r2SCAN ΔSCF on r2SCAN+rVV10 geometries gives a surface Hf atom (bonded to 5 O and N, and to O of the adsorbate; 1.2 Å below the adsorbate-free surface's top heavy atom) beside reacted H2O (split into OH (on Hf) and H (on N)) on aminated monoclinic HfO$_2$(001) (bridging NH$_2$: 3.8 nm⁻², bridging OH: 3.8 nm⁻²) (at a coverage of 0.95/nm²) (remark: its lab check passed, but had no case like this; the surface is metastable, as it has a lower form; its calibration, in a metal, may not carry over; other products may be lower; less sure for a transition metal in a compound) an E$_B$(Hf 4f7/2) (adsorbate-free surface E$_{vac}$ = 0, calibrated to one experimental line) of 20.77 eV.